product complex of the gas-phase abstraction Ti(N(CH3)2)2Cl2 + SiH3 → Ti(N(CH3)2)2Cl + SiH3Cl, doublet by ωB97X-D3(BJ) -> length of the Ti–Cl bond that is cleaved in the reaction 2.54 angstrom, Mayer bond order of the Ti–Cl bond broken in the reaction 0.35, separation of the silicon and chlorine atoms between which the reaction forms a bond 2.12 angstrom, MBO of the Si–Cl bond that forms in the reaction 0.91